Crystal, Space group, System, Functional, Remark, Result
the reaction Al(acac)(CH3)2* → Al(acac)(CH3)* + CH3* on Al-terminated θ-CuAl2(001), -, acac: acetylacetonate, rev-vdW-DF2, -, "Al-C bond length in the transition state (breaking bond) 2.72 Å; transition-state imaginary-mode wavenumber with immobile slab atoms, sign dropped 102 cm⁻¹; q_Bader(ads) at the TS -2.19 e; ΔE_ZPE‡ for the forward reaction -0.01 eV"
freestanding GeO2 thin film with (001) surfaces and 3 cation layers derived from the orthorhombic α-PbO2-type structure (Pbcn), -, "4.3 x 5.3 x 4.8 Å reference cell for hkl, uncovered surfaces", PBEsol on r2SCAN+rVV10 geometries, not checked against measurements, energy of the parent bulk crystal relative to bulk rutile (P42/mnm) 98.0 meV per cation
"Ca-W co-doped m-Hf0.5Zr0.5O2 (P21/c), 6.25 cat% Ca and 6.25 cat% W", -, "stress-free, Hf14Zr14Ca2W2O64 SQS supercell, one configuration", r2SCAN+rVV10, not checked against measurements, shortest edge length of the pseudo-cubic unit cell 5.116 Å; middle pseudocubic lattice parameter 5.213 Å; maximum pseudocubic lattice parameter 5.270 Å
amorphous InGaZnO4 of low density (4.75 g/cm³), -, "O atom (bonded to 1 In and 2 Ga; 2.57 Å from the defect) at an O vacancy (charge +2; the missing O was bonded to 3 In; nearest metals In at 2.3 Å, In at 2.5 Å, In at 2.7 Å, Ga at 3.2 Å and Ga at 3.6 Å)", DFT (r2SCAN), "not checked against measurements; a learned potential made the glass; without the cell's charged background, about 0.2 eV higher per unit of positive charge; with the core hole its sign may differ", "O 1s binding energy shift in the initial-state approximation, relative to the O mean in the pristine film 0.83 eV; O 1s binding energy shift without final-state effects, relative to the same atom in the absence of the defect 0.18 eV"
the aqueous cleavage of the Ti-N bond of Ti(OH)3-NHTi(OH)3 (a cluster model of the oxidised surface of a nitride of Ti) by acid hydrolysis with H3O⁺, -, "3 further explicit waters, etchant at 1 mol/L, hydrolysis", ωB97M-V/C-PCM//B3LYP-D4, "this method missed its lab check; the metal has fewer neighbors than in many solids, so may react far more easily than its film; the metal may hold too few waters; ωB97M-V's barriers on metals are below measured ones; forms with a further bridge, which can be much lower, were left out", Gibbs free energy barrier at 25 °C (largest rise from the reactants or any preceding minimum) 28.8 kJ mol⁻¹; common logarithm of the transition-state theory (TST) rate per bond per second in 1 molar etchant at 25 °C 7.7
a shorted capacitor of wurtzite Al0.67Sc0.33N (0001) between Pt(111) electrodes, -, "8 cation planes thick, ordered alloy with zigzag chains of the rarer cation, at -2% biaxial strain, fcc Pt strained to fit the film, abrupt single-domain model", r2SCAN+rVV10, not checked against measurements, normalized out-of-plane polarization P/P_bulk in the middle of the film 101 %
alpha-Ga2O3, -, "P_Ga, neutral defect, directionally averaged", HSE06 (partly with r2SCAN force constants) + T-matrix and Boltzmann transport, the same calculation in r2SCAN missed its lab check, lattice thermal conductivity at 300 K for a defect concentration of 1 × 10¹⁷ cm⁻³ 14.7 W/m-K; κ_lat(300 K) at a defect concentration of 1×10¹⁸ cm⁻³ 14.7 W/m-K; phonon contribution to the thermal conductivity at 300 K with 1 × 10¹⁹ defects per cm³ 14.4 W/m-K; lattice thermal conductivity (LTC) with 1 × 10^20 defects/cm^3 at T = 300 K 12.8 W/m-K; lattice part of the thermal conductivity at 300 K with 1 × 10²¹ defects per cm³ 7.87 W/m-K
gaseous RuMeF2⁺, -, "quintet, cation of: difluoro(methyl)ruthenium", ωB97M-V//ωB97X-D3(BJ), a ground state's spin is unsure, ΔE(quintet → triplet) excluding zero-point energy 0.08 eV
a vacancy of S in free-standing monolayer WS2 (2H) under 2% biaxial compression, -, -, hybrid DFT (HSE06), not checked against measurements, "ΔHf for q = 0 with α-S as the reservoir 2.65 eV; E_form of the neutral defect, W-rich 1.30 eV; E_form of the neutral defect, S-rich 2.65 eV"
Heusler ScPd2Sn, "Fm-3m, cubic", -, PBEsol + Boltzmann transport with electron-phonon scattering, the same calculation in r2SCAN missed its lab check on Hall coefficients for a constant mean free path, "ordinary RH (295 K, B → 0) 11.1 ×10⁻¹⁰ m³/C; Hall mobility limited by electron-phonon scattering at T = 295 K 21 cm² V⁻¹ s⁻¹"
amorphous MoO3 with 4.1 OH per nm² (a model of molybdenum's native oxide), -, "inhibitor layer of (dimethylamino)trimethylsilane (bound by SiMe3(NMe2) + H* → SiC3H9* + C2H7N), 1.46 nm² cell", HSE06-D3(BJ)//r2SCAN+rVV10, r2SCAN+rVV10 missed its lab check on layers' densities and losses; one patch of a glass that a learned potential made, "full-layer coverage, until sites run out or further molecules gain over 0.6 eV less than the first 2.7 molecules per nm²"
180° polarization domain wall with (100) as its wall plane in ferroelectric tetragonal PbTiO3, -, -, DFT-PBEsol, not checked against measurements, EDW 231.9 mJ/m²; domain-wall migration barrier per unit area 192.4 mJ/m²; ΔP across the domain wall 204.2 μC cm⁻²
gaseous SnMe3Cl⁻, -, "doublet, anion of: chlorotrimethyltin", ωB97X-D3(BJ), -, ZPE 2.900 eV
gaseous MnMe(CO), -, name: carbonyl(methyl)manganese, binary-encounter-Bethe (BEB) theory on Hartree-Fock orbitals with an ωB97M-V threshold, not checked against measurements; Hartree-Fock's electronic state may differ from DFT's; a structure keeps a stray imaginary mode, "σ_ion (total, electron impact, 50 eV) 8.48 Å²; σ_ion (total, electron impact, 70 eV) 9.10 Å²; σ_ion (total, electron impact, 100 eV) 9.06 Å²; σ_ion (total, electron impact, 200 eV) 7.55 Å²; σ_ion (total, electron impact, 500 eV) 4.68 Å²; σ_ion (total, electron impact, 1000 eV) 2.91 Å²"
near-interface O vacancy in a-Al2O3/β-Ga2O3(-201), -, "z = 1.9 Å into a-Al2O3 (z = 0 at interface 2), bonding neighbors: 3 Al", hybrid DFT (HSE06), one site in one model; a metastable level; this method missed its lab check, "(+1/0) defect level above EV of β-Ga2O3 3.98 eV; transition level below conduction band of β-Ga2O3 (+1/0) 0.22 eV; ε(+1/0) − E_VBM, a-Al2O3 3.26 eV; EC − Et (+1/0, a-Al2O3) 2.17 eV"
the Li adatom on Al/Li-terminated L12 Al3Li(110), -, top atoms shifted to the lowest form found in the cut's own cell, r2SCAN + transition-state theory with r2SCAN vibrations, this method missed its lab check on pure metals' adatoms; this form of the face wouldn't be stable in equilibrium, "log10 D_defect (cm²/s) at 300 °C, ⊥ [001] -6.3"
BO* dissociation to B* and O* on the W(110) surface, -, -, harmonic transition-state theory on rev-vdW-DF2, this method missed its lab check on barriers, "base-10 logarithm of the forward reaction rate constant in s⁻¹ at 200 °C 2.2; base-10 logarithm of the forward reaction rate constant in s⁻¹ at 300 °C 4.1; base-10 logarithm of the forward reaction rate constant in s⁻¹ at 400 °C 5.4; log₁₀(k_−1/s⁻¹), reverse step, per site with θ = 1 for each reacting adsorbate, T = 300 °C 0.4"
reaction cyclo[CH(SiI)CHCHCHCH]* → (Cp)* + SiI* on Sc/Si-terminated ScSi(010) (axes c < a < b), -, -, harmonic transition-state theory on optB88-vdW//rev-vdW-DF2, "the same calculation in rev-vdW-DF2 missed its lab check on barriers; the path may rise further; a lower path, on which other bonds change too, may exist; the barrier may be far too high, as the path may not begin at the reactant's lowest pose; only an estimate, as no saddle converged", base-10 logarithm of the forward reaction rate constant in s⁻¹ at 200 °C 4.3; base-10 logarithm of the forward reaction rate constant in s⁻¹ at 300 °C 5.6; base-10 logarithm of the forward reaction rate constant in s⁻¹ at 400 °C 6.5
"Sc–Ta pair (neutral atoms, isolated)", -, "spin treatment: unrestricted, state: lowest found", scalar-relativistic r2SCAN, -, number of excess majority-spin electrons at a distance of 0.7 Å 0.00; number of excess majority-spin electrons at a distance of 0.8 Å 0.00; number of excess majority-spin electrons at a distance of 0.9 Å 2; number of excess majority-spin electrons at a distance of 1 Å 2; number of excess majority-spin electrons at a distance of 1.1 Å 2; number of excess majority-spin electrons at a distance of 1.2 Å 2
vapor-phase elimination of atomic Cl from GaCl3(PH3) to give GaCl2(PH3), -, -, ωB97M-V//ωB97X-D3(BJ), not checked against measurements, BDE(0 K) 4.34 eV
"surface reaction SiHF3_ads → SiF3_ads + H_ads on Ti5Si3(0001), Si/Ti termination", -, -, harmonic transition-state theory on optB88-vdW//rev-vdW-DF2, "the same calculation in rev-vdW-DF2 missed its lab check on barriers; the program warned about an electronic state; the barrier may be too low, as DFT didn't follow the whole path; it probably has a faster way to split", "base-10 logarithm of the forward reaction rate constant in s⁻¹ at 200 °C 10.6; base-10 logarithm of the forward reaction rate constant in s⁻¹ at 300 °C 11.1; base-10 logarithm of the forward reaction rate constant in s⁻¹ at 400 °C 11.5; log₁₀(k_−1/s⁻¹), reverse step, per site with θ = 1 for each reacting adsorbate, T = 300 °C 1.5; log10 of the reaction probability per incident gas molecule at 300 °C 0.0"
Ni-terminated δ-Ni2Si(100) with Sb substituted for one Si atom 3.5 Å below the surface, -, "crystal axes b, a, c in order of increasing length", RPBE on rescaled rev-vdW-DF2 geometries, the same calculation in rev-vdW-DF2 missed its lab check on pure metals; the clean slab may be magnetic, "substitution energy of Sb for Si (Sb referenced to gas-phase SbH3 minus 3/2 H2, Si to solid Si) 0.81 eV"
the aqueous equilibrium [SnCl2(OH)2(H2O)2] + Cl⁻ + H⁺ ⇌ [SnCl3(OH)(H2O)2] + H2O, -, -, ωB97M-V/SMD//B3LYP-D4 with 12 explicit outer waters, "not checked against measurements, and ωB97M-V/SMD's mean absolute error on binding constants is 1.8 log units", base-10 logarithm of the equilibrium constant at 25 °C 3.4; ΔrG° at 25 °C -19.3 kJ mol⁻¹
wet-etch step in which HF2⁻(aq) breaks the Ge-Ge bond of Ge(SiH3)2(OH)-GeH3 (cluster model of SiGe), -, "extra explicit H2O: 3, etchant: 1 mol/L, pathway: direct, no adduct", ωB97M-V/SMD//B3LYP-D4, this method missed its lab check, "relative Gibbs energy of the pre-reactive complex (25 °C, separated reactants as zero) 22.3 kJ mol⁻¹; ΔG‡ of the first step (concerted Ge–F formation and Ge–Ge cleavage) measured from the separated reactants at 25 °C 124.3 kJ mol⁻¹; Gibbs energy of the first intermediate relative to the separated reactants (with the bond broken and a new group on the center, 25 °C) 116.3 kJ/mol; Gibbs energy at 25 °C of the 2nd TS (Ge–F bond formation, 2 hydrogen transfers) minus that of the separated reactants 134.2 kJ mol⁻¹; second-intermediate free energy referenced to the free reactants (bond broken, entering group bonded to the centre, 25 °C) 125.8 kJ mol⁻¹; free energy of the product complex with respect to the isolated reactants at 25 °C 6.1 kJ mol⁻¹"